Simulation summary

rev-vdW-DF2 predicts that Mo(CH2CHCHCH2)3(ads) → Mo(CH2CHCHCH2)2(ads) + CH2CHCHCH2(ads) on H-covered Mo(110), initial H coverage 11.4 atoms nm⁻² (1.75 nm² cell) (remark: the barrier may be far too high, as the path may not begin at the reactant's lowest pose) has a stretched Mo-C bond length in the TS geometry (bond breaking) of 3.04 Å, an absolute value of the transition-state imaginary frequency, frozen slab of 251 cm^-1, a total net Bader charge of the adsorbed species in the TS geometry of -2.36 e and a zero-point energy contribution to the forward activation barrier of -0.12 eV.